Calculated properties

Task: estimate the RPBE//rev-vdW-DF2 result for N₂* on O-precovered Ru(0001), 9.8 O nm⁻² (slab area 1.02 × 10⁻¹⁴ cm² per cell) (remark: the same calculation in rev-vdW-DF2 missed its lab check on clean surfaces).
Answer: adsorption energy, with more negative values meaning stronger binding -0.01 eV and change in adsorbate binding energy from the clean surface (positive = weakened, negative = strengthened) 0.30 eV

Q: What does optB88-vdW//rev-vdW-DF2 give for Ir(100) with adsorbed MeCpH (MeCpH: 1-methylcyclopentadiene) (remark: the same calculation in rev-vdW-DF2 missed its lab check)?
A: The adsorption energy, with more negative values meaning stronger binding is -2.96 eV and the formation energy relative to CH₄(g) and H₂(g) is 3.49 eV.